DFT results

## PtY6Sb2 [#189]
r2SCAN+rVV10 results
average Y Bader charge: 1.32 e
average Pt Bader charge: -3.41 e
average Sb Bader charge: -2.24 e

## Zn7Pt4Sr3 [#12]
r2SCAN results
volume: 20 Å^3/atom

## In6Er11Si4 [#139]
r2SCAN results
average Er Bader charge: 1.44 e
average In Bader charge: -1.25 e
average Si Bader charge: -2.10 e

## Ag2CeLaO2Se2 [#99]
r2SCAN results
formation enthalpy: -2.2 eV/atom

## GaYI4 [#12]
r2SCAN+rVV10 results
electron effective mass: 1.00 m_0

## Ba2SrPt9 [R-3m]
r2SCAN results
avg. Im ε_inter for λ from 800 to 2500 nm: 36

## CsFeCrCl6 [C2]
r2SCAN+U+rVV10 results
calculated direct gap Eg^dir: 2.01 eV

## C10H12BrNO3 [#4]
r2SCAN+rVV10 results
N 2p PDOS per atom integrated over occupied states: 3.6
occupied N 2p band center relative to the valence band maximum: -4.10 eV
Br 4p PDOS per atom integrated over occupied states: 5.0
occupied Br 4p band center relative to the valence band maximum: -2.22 eV

## BaSrZnGe [F-43m]
r2SCAN results
average Ba Bader charge: 1.12 e
average Sr Bader charge: 1.32 e
average Zn Bader charge: -0.67 e
average Ge Bader charge: -1.77 e

## Pd3IrY2Ge4 [#115]
r2SCAN results
C_abs/V of a small sphere in water (400–700 nm): 21 μm²/μm³
C_abs/V of a small sphere in water (700–1350 nm): 5.7 μm²/μm³

## Bi2In2La5 [#64]
r2SCAN+rVV10 results
calculated Eg^SOC: 0.00 eV

## InZn2Au2 [#139]
r2SCAN results
CIELAB lightness L*: 90
colour parameter a*: -1
yellowness (b*): 1
CIE 1976 a,b chroma: 2